HSE gives Sn incorporated on the Bi sublattice (Sn_Bi) in LaPd6Bi (space group P4/mmm, No. 123) (substituted fraction x = 1/4) an energy of substitution of -0.98 eV.

GGA-PBEsol gives Cr incorporated on the Fe sublattice (Cr_Fe) (site 3 of 3) in ScFe12 (space group I4/mmm, No. 139) (substituted fraction x = 1/24) (remark: doubtful) a D(E) averaged from about 0.4 eV below to about 0.4 eV above EF of 1.233 states/eV per atom, an electron spin polarization in an energy window around EF of 7.98 %, a total spin magnetic moment of the cell of 39.8 μB and a largest atomic spin magnetic moment of 2.288 μB.